Calculated properties

compound, space group, system, functional, remark, result
elemental silicon (Si), -, "substitutional zinc atom paired with oxygen at an interstitial site, charge 0, atom: Si with 1 O at 1.73 Å and 3 Si at 2.33 to 2.48 Å, 1.7 Å from the defect", PBEsol ΔSCF on r2SCAN geometries, such values missed their lab check; one k-point can split like atoms by about 0.3 eV; the frozen core may make Si's shifts 10 to 20% too large, binding-energy shift of the Si 2p photoemission peak from its position in the defect-free material 1.09 eV
amorphous HfO2 with 6.7 OH/nm², -, "reaction O-H* + HfCp(NMe2)3 → O-Hf(C5H5)(NMe2)2* + HNMe2 (HfCp(NMe2)3 = (cyclopentadienyl)tris(dimethylamido)hafnium) at a full inhibitor layer of hexanethiol (bound by HexSH + OH* → C6H13S* + H2O; 4.2 per nm²), cell footprint 1.19 nm², gas pressure set to 10 Pa", transition-state theory on rev-vdW-DF2//r2SCAN+rVV10, "not checked against measurements; from a constrained structure, not a true saddle; one patch of a glass that a learned potential made; the final products' energy is unknown; with estimated vibrations", "base-10 logarithm of the per-site net rate in s⁻¹ at 150 °C, assuming no competing reactions -66.7; base-10 logarithm of the per-site net rate in s⁻¹ at 250 °C, assuming no competing reactions -55.3; base-10 logarithm of the per-site net rate in s⁻¹ at 350 °C, assuming no competing reactions -47.6"
D019 Ir3Mo, -, "no grain boundaries, completely diffuse surface scattering, orientation average", r2SCAN+SOC + a Boltzmann size-effect model, not checked against measurements; its bulk resistivity comes from a calculation that missed its lab check, resistivity of a 5 nm wide square wire at 295 K 37.3 micro-ohm cm; resistivity of a 10 nm wide square wire at 295 K 27.0 micro-ohm cm; resistivity of a 20 nm wide square wire at 295 K 22.0 micro-ohm cm; resistivity of a 50 nm wide square wire at 295 K 19.1 micro-ohm cm
clean ruthenium (0001) surface, -, "reaction RuCp2 → C10H9Ru* + H* (by C-H scission; RuCp2 = bis(cyclopentadienyl)ruthenium) at a full inhibitor layer of bis(dimethylamino)dimethylsilane (bound by SiMe2(NMe2)2 → SiC6H17N2* + ½ H2; 1.9 per nm²), less one molecule per cell,, 1.57 nm² surface unit cell", r2SCAN+rVV10, not checked against measurements; the top may be a constrained point on the way into the layer, "ETS relative to the separated reactants -0.65 eV; ETS(inhibited) − ETS(uninhibited), each at its best site 1.42 eV"
"InGaZnO4 (amorphous, low density, 4.75 g/cm³)", -, "O atom (neighbours Ga at 2.03 Å (which has 5 O), In at 2.09 Å (5 O), In at 2.16 Å (4 O), Zn at 2.21 Å (4 O)), defect-free, melt-quenched sample 1, broadened by 1 eV, energy scale aligned to the experimental peak of ZnO", LAK with a full core hole on r2SCAN geometries, such values missed their lab check; a learned potential made the glass, photon energy at which the O K-edge absorption cross section first reaches 0.25 Mb 531.77 eV; center of mass of the O K-edge XAS spectrum between 528 and 548 eV 538.31 eV; position of the 1st of 3 absorption peaks at the O K edge 533.5 eV; O K-edge XAS peak position (peak 2 of 3) 536.1 eV; oxygen K-edge NEXAFS peak position (3rd peak out of 3) 538.0 eV
OH-terminated m-ZrO2(-111) (4.5 bridging OH nm⁻²), -, "N atom (in C2H7NOZr; bonded to 2 C and Zr, and to Zr of the surface) of the adsorbed product of the step (O)2Zr(NMe2)2* + H2O → (O)2Zr(NMe2)(OH)* + HNMe2 (earlier: Zr(NMe2)4 binds at O-H and loses NMe2 as HNMe2, then the grafted group loses NMe2 as HNMe2 to another O-H), adsorbate coverage of 0.75 per nm²", HSE06 ΔSCF on r2SCAN+rVV10 geometries, not checked against measurements; the product may have lower forms, nitrogen 1s binding energy minus that of nitrogen bonded to 2 carbon atoms and one zirconium atom in gaseous Zr(NMe2)4 -0.63 eV
a-HfO2 on a-In2O3, -, "O vacancy with added NH (charge 0; 1.0 Å into the amorphous In2O3 from the interface; nearest its centre are H at 0.5 Å, N at 0.5 Å and In at 2.3 Å) in a stack", PBEsol on HSE06 geometries, atoms' shifts narrowly missed their lab check; one small model of the interface, "O 1s ΔBE due to the defect (initial state, single atom, r = 4.0 Å from the defect centre) 0.00 eV"
gaseous ZnCl(OH2), -, name: aquachlorozinc, ωB97M-V//ωB97X-D3(BJ), not checked against measurements, adiabatic EA with the anion optimized to a complex of weakly interacting fragments 2.22 eV
BaPt4Ge12, Im-3, r2SCAN structure, HSE06, -, ⟨vF⟩ 5.11 ×10⁵ m/s
splitting of Rh(CH3)(PF3)2* into co-products Rh(PF3)2* and CH3* on the (211) face of rhodium, -, -, optB88-vdW//rev-vdW-DF2, the same calculation in rev-vdW-DF2 missed its lab check, transition-state energy relative to the adsorbed reactant 0.05 eV
V_O in a-In-Zn-O (In:Zn = 1:3), -, -, HSE06, "a learned potential made the glass; not checked against measurements; the RPA puts such levels lower in energy; leaves out sites that trap nothing; some of its traps are shallow in r2SCAN, and may ionise in a larger cell", "σ of ε(+2/0) over sites 0.30 eV; site-to-site variation (standard deviation) of the +2/0 level, after any energetically favourable hop at each charge 0.28 eV; σ_sites of the +2/0 transition level, both charges at a single site 0.22 eV"
product complex of the gas-phase ligand exchange Ir(MeCp)(cod) + Al(CH3)3 → Ir(CH3)(cod) + Al(MeCp)(CH3)2, -, "singlet; cod: 1,5-cyclooctadiene", r2SCAN-D4//ωB97X-D3(BJ), not checked against measurements, relative enthalpy at 298 K (vs. separated reactants) -12.4 kJ/mol
(2×1)-O/Mo(110) with 1/2 ML of O at 3-fold sites, -, "reaction RuO4 → RuO3* + O*, 1.12 nm² surface unit cell", r2SCAN+rVV10, other bonds change too, dTS(Ru–O) of the bond cleaved in the reaction 2.67 Å; lower limit on the imaginary-mode wavenumber at the TS 48 cm-1; zero-point vibrational energy (ZPVE) correction to the transition-state energy vs separated reactants -0.02 eV
silicon dioxide (SiO2), #152, "(10-11) slab, α-quartz structure, 16.7 Å slab, relaxed in the 1×1 cell, a corrugated cut whose sides interlock by 0.76 Å, with O outermost on both sides", r2SCAN, "the slab may have begun to change phase, so it may depend on the thickness; the indices depend on the axes' setting, which may be turned 180° about c from the usual one; may be a surface state", binding energy of the highest occupied state relative to the vacuum level 8.33 eV
"wurtzite GaN doped with Zr (12.5% of cation sites), charge-compensated by cation vacancies (4.17% of cation sites)", -, "stress-free, Ga40Zr6N48 SQS supercell, one configuration", r2SCAN+rVV10, not checked against measurements, longitudinal sound velocity v33^D 7.14 km s⁻¹
bare Co(0001) substrate, -, "ordered monolayer of the phosphonic acid C6H7O3P (R-PO(OH)2 → RPO3* + H2, R = phenyl), 3.81 molecules/nm², 2 per cell", optB88-vdW on rev-vdW-DF2 geometries, not checked against measurements; noisy by about 0.05 eV, bare-substrate work function 5.24 eV
α-aluminium oxide, #167, "germanium at an interstitial site, lowest-energy structure on the migration pathway", r2SCAN, not checked against measurements, minimum principal component of the elastic dipole tensor for q = 0 (positive = expansive) 46.0 eV; second-largest principal component of the elastic dipole tensor for charge state 0 (positive if the defect expands the lattice) 46.0 eV; largest eigenvalue of the defect force-dipole tensor at charge 0 (positive when the defect expands the lattice) 54.6 eV
bare W(110), -, "methoxo(methyl)bis(methylcyclopentadienyl)hafnium adsorbed on a full inhibitor layer of acetic acid (bound by AcOH → C2H3O2* + ½ H2; 7.4 per nm²), 1.48 nm² cell", r2SCAN+rVV10, not checked against measurements, molecular adsorption energy (negative if bound) -0.65 eV
amorphous Si3N4 with 4.3 NH2 and 4.3 NH per nm², -, "reaction C2H5S2* → C2H4S + S* + H* at a full inhibitor layer of 1,2-ethanedithiol (bound by ethanedithiol + NH2* → C2H5S2* + NH3; 3.4 per nm²), 1.16 nm² cell", transition-state theory on HSE06-D3(BJ)//r2SCAN+rVV10, r2SCAN+rVV10 missed its lab check on layers' densities and losses; its edge-sharing tetrahedra may be unusually reactive; one patch of a glass that a learned potential made; other bonds change too; the reference surface relaxed to a lower form; the slab has a lower form, "Arrhenius activation energy for the forward reaction (250 °C) 2.19 eV; lg(k_forward/s⁻¹) at 250 °C -8.7; lg(k_rev/s⁻¹), T = 250 °C -1.1; Arrhenius activation energy for product desorption into the gas phase at 250 °C 0.55 eV; lg(k_des/s⁻¹) for gaseous product desorption, T = 250 °C 10.3"
tantalum heminitride (Ta2N), #162, "Cl bound to the N vacancy, the lowest of the inequivalent N sites, Cl next to 6 Ta, including the vacancy's formation, Cl taken from HCl with release of H2, removed N referred to the pure element", r2SCAN, not checked against measurements, dissolution energy neglecting zero-point vibrations 7.16 eV; solution energy E_sol including zero-point energy 7.18 eV
nickel monoaluminide (NiAl), #221, "nickel interstitial, Ni-Ni dumbbell on the Ni site, approximately along ⟨101⟩", RPBE + dilute-defect thermodynamics, not checked against measurements, "apparent defect formation energy at 300 °C, stoichiometric composition 3.60 eV; apparent defect formation energy at 300 °C, 0.2 at.% excess Al 4.21 eV; apparent defect formation energy at 300 °C, 0.2 at.% excess Ni 3.29 eV"
"single Ir adatom on 4H-SiC(0001), with one H on each top Si atom", -, -, PBEsol, "the same calculation in r2SCAN+rVV10 missed its lab check on barriers; the adatom is metastable, as it's lower once it enters or rearranges the surface; it may sink or react before it hops; it has partly or wholly broken a bond of the surface", "ΔE_hop, easy direction 0.416 eV"
phosphorus substituting for a threefold-coordinated silicon atom bonded to three nitrogen atoms close to the interface of SiO2 on Si3N4, -, 2.0 Å into the a-Si3N4 from interface 1, HSE06, one site in one model; the glass itself may hold the carrier; this method missed its lab check, +1/0 trap level above the valence band edge of amorphous Si3N4 0.19 eV
CdF2 (111) surface, -, surface unit cell of 1.50 nm², r2SCAN+rVV10, -, "valence band maximum of the slab relative to vacuum -8.62 eV; lowest empty electronic level of the slab, measured from vacuum -4.63 eV"
interstitial H in a stack of monoclinic HfO2(010) sandwiched between TiN(001) electrodes, -, "interface #1, 1.7 Å from the electrode's outermost atomic layer, 9.4×10¹³/cm²", r2SCAN, one site in one model; includes another atom's leaving its site, "electrons donated by the defect to the electrode (Bader) -0.36; shortest interatomic distance from the H atom to a bonded neighbor, Ti 1.85 Å; net Bader charge of the H atom -0.64 e"
gaseous Al(CH2Ph)Cl2, -, name: (benzyl)dichloroaluminium, r2SCAN-D4//ωB97X-D3(BJ), this method's mean absolute error is over its lab check's limit, vertical IP 8.45 eV
"Pca21-phase ZrO2 in which Ce fills adjacent cation planes normal to b in turn, on 6.25% of the cation sites", -, "polarization flipped uniformly in a stress-free Zr30Ce2O64 cell, polar layers and nonpolar spacers trading roles", r2SCAN+rVV10, not checked against measurements, "energy barrier for polarization reversal 34.0 meV per formula unit; relative energy of the reversed state (initial state = 0, dopants not redistributed) -0.1 meV per formula unit; ferroelectric polarization Ps along c, half of the total reversal 2P_s 51.3 μC cm⁻²"
CH3CC* → CH2CC* + H* on Al/Co-terminated CoAl(110), -, -, harmonic transition-state theory on r2SCAN+rVV10//rev-vdW-DF2, the same calculation in rev-vdW-DF2 missed its lab check on barriers; the slab's lower magnetic state isn't used, "200 °C forward rate constant, log10(k/s⁻¹) 3.2; 300 °C forward rate constant, log10(k/s⁻¹) 4.8; 400 °C forward rate constant, log10(k/s⁻¹) 5.9; 300 °C reverse rate constant per site at unit coverages, log10(k/s⁻¹) 4.5"
intermediate species in the vapor-phase ligand exchange of Ta(CH3)3Cl2 with AlH3 producing TaH(CH3)3Cl and AlH2Cl, -, "spin multiplicity 1, containing both the breaking and the forming bonds", PBE0-D3(BJ)//ωB97X-D3(BJ), not checked against measurements, relative enthalpy at 298 K (vs. separated reactants) -92.5 kJ/mol
amorphous InGaZnO_x (In/Ga/Zn molar ratio 3/1/2), -, "Zn atom (neighbours O at 1.92, 1.93, 2.01 and 2.07 Å; nearest metal Ga at 3.07 Å; 2.28 Å from the defect) at interstitial H (charge +1; as a hydroxyl; nearest metals Zn at 2.3 Å, Ga at 2.4 Å, Zn at 2.7 Å, In at 2.8 Å and Ga at 2.9 Å)", r2SCAN ΔSCF, "not checked against measurements; a learned potential made the glass; without the cell's charged background, about 0.2 eV higher per unit of positive charge", ΔBE(Zn 2p) relative to the Zn mean in the defect-free film 0.48 eV
SnCuZr, #62, "r2SCAN cell and atomic positions, with c > a > b", r2SCAN+SOC + Boltzmann transport with a constant relaxation time, the same calculation in r2SCAN missed its lab check on Hall coefficients for a constant mean free path; so anisotropic that a polycrystal's value can lie far from the mean, ordinary Hall effect (OHE) coefficient in a weak a-axis magnetic field at 295 K (negative for electrons) 16.7 ×10⁻¹⁰ m³/C; ordinary Hall coefficient R0 at 295 K in a weak field parallel to b (negative for electron-like carriers) 3.50 ×10⁻¹⁰ m³/C; normal Hall coefficient at 295 K in a weak magnetic field parallel to c (negative for n-type conduction) -1.32 ×10⁻¹⁰ m³/C; direction-averaged ordinary low-field Hall coefficient RH at 295 K (negative for electrons) 6.28 ×10⁻¹⁰ m³/C
aqueous-phase reaction of HF2⁻ with the hydrogen-terminated Si9 cluster of Si(100) that cleaves the SiF-Si bond under the surface dimer, -, "microsolvated by 3 extra waters, 1 mol/L etchant, associative route", LC-ωPBE-D3(BJ)/SMD//B3LYP-D4, "this method missed its lab check; rough, as its top isn't a saddle; B3LYP-D4 and ωB97M-V disagree, so the saddle may be misplaced", "effective activation Gibbs energy at 25 °C (maximum rise above the lowest preceding minimum, reactants included) 101.9 kJ/mol; log10 of the Eyring rate constant per bond (s⁻¹) at 25 °C and 1 M etchant -5.1"